Calculated properties

[DFT-PBEsol] rhombohedral GaAl3P3Bi [R3m]: Voigt–Reuss–Hill shear modulus = 37.22 GPa, Young's modulus (Voigt–Reuss–Hill average) = 95.07 GPa, elastic constant C11 = 129.0 GPa, elastic constant C12 = 45.84 GPa, elastic constant C13 = 40.05 GPa
[LDA+U] MgO [Fm-3m]: Voigt–Reuss–Hill shear modulus = 136.1 GPa, Young's modulus (Voigt–Reuss–Hill average) = 324.4 GPa, elastic constant C11 = 333.5 GPa, elastic constant C12 = 96.74 GPa, elastic constant C44 = 149.3 GPa; vs measured: shear modulus = 132 GPa (ceramic, 298 K, extrapolated to zero porosity), Young's modulus = 320 GPa (cubic), C11 = 297.08 GPa (single crystal, 298 K), C12 = 96.5 GPa (rock salt, single crystal, 293 K), C44 = 148 GPa (single crystal, 293 K, ultrasonic)
[PET-OMat-S (machine-learned potential)] TiTaCo4Ir2 [Pmm2]: Voigt–Reuss–Hill shear modulus = 128.8 GPa, Young's modulus (Voigt–Reuss–Hill average) = 324.7 GPa, Poisson's ratio (Voigt–Reuss–Hill average) = 0.261, polycrystalline longitudinal elastic wave velocity vl = 5.396 km s⁻¹, polycrystalline shear wave velocity = 3.070 km s⁻¹, θD^el = 433.2 K
[DFT-PBEsol] orthorhombic MgP2 [Cmce]: Voigt–Reuss–Hill shear modulus = 41.47 GPa, Young's modulus (Voigt–Reuss–Hill average) = 103.2 GPa, Poisson's ratio (Voigt–Reuss–Hill average) = 0.245, polycrystalline longitudinal elastic wave velocity vl = 6.882 km s⁻¹, polycrystalline shear wave velocity = 4.000 km s⁻¹
[PET-MAD-S 1.6 (machine-learned potential)] rhombohedral Sn4PbSe5 [R-3m]: Voigt–Reuss–Hill shear modulus = 25.21 GPa, Young's modulus (Voigt–Reuss–Hill average) = 64.58 GPa, elastic constant C11 = 80.99 GPa, elastic constant C12 = 27.34 GPa, elastic constant C13 = 38.96 GPa, elastic constant C33 = 69.89 GPa
[DFT-PBEsol] cubic BiCdBaNa [F-43m]: Voigt–Reuss–Hill shear modulus = 11.33 GPa, Young's modulus (Voigt–Reuss–Hill average) = 29.73 GPa, elastic constant C11 = 42.04 GPa, elastic constant C12 = 18.40 GPa, elastic constant C44 = 11.02 GPa
[DFT-PBEsol] Rb5RhSO2 [P4/mmm]: Voigt–Reuss–Hill shear modulus = 10.58 GPa, Young's modulus (Voigt–Reuss–Hill average) = 27.59 GPa, elastic constant C11 = 42.85 GPa, elastic constant C12 = 6.86 GPa, elastic constant C13 = 12.93 GPa, elastic constant C33 = 65.96 GPa
[MACE-MPA-0 (machine-learned potential)] triclinic SnIn5AsP2Te [P1]: Voigt–Reuss–Hill shear modulus = 17.87 GPa, Young's modulus (Voigt–Reuss–Hill average) = 47.53 GPa, Poisson's ratio (Voigt–Reuss–Hill average) = 0.330, polycrystalline longitudinal elastic wave velocity vl = 3.684 km s⁻¹, polycrystalline shear wave velocity = 1.857 km s⁻¹, θD^el = 198.0 K